Simulation summary

Calculations on the initial uptake of (cyclopentadienyl)tris(dimethylamido)hafnium after the inhibitor bis(dimethylamino)dimethylsilane (100 Pa; a layer with a one-molecule gap in each cell wherever it stays) on pristine Cu(111) compared to a-SiO₂ with a surface OH density of 4.1 per nm² (precursor supplied at 10 Pa) with transition-state theory on rev-vdW-DF2//r2SCAN+rVV10 (no better than guessing on published processes) (remark: this method missed its lab check on sticking probabilities; first steps on ideal surfaces, not a film's selectivity; one patch of a glass that a learned potential made; the slab has a lower form; this approach missed its lab check on selectivity; uptake on Cu(111) may be too high; uptake on SiO2 may be too high) yield a log10(R_Cu(111)/R_SiO₂) for uptake at 150 °C of -0.8 and a log10(R_Cu(111)/R_SiO₂) for uptake at 250 °C of -0.6.